Simulation summary

Cs2SrCdAs2 in #115, Rb dopant on a Cs site, substituted fraction x = 1/8; TM; ΔE_sub 0.11 eV
WO3 in #19, F dopant on an O site (site 3 of 3), substituted fraction x = 1/24; MS0 (remark: doubtful: it includes the strain energy of another functional's geometry); ΔE_sub -0.94 eV
Au7AgIn2Sn2 in #12, Al dopant on a Sn site, substituted fraction x = 1/4; r2SCAN; ΔE_sub 0.16 eV
Ge2Bi2Te5 in #1, As dopant on a Te site (site 10 of 10), substituted fraction x = 1/20; HSE06 (remark: doubtful: it includes the strain energy of another functional's geometry); ΔE_sub 0.85 eV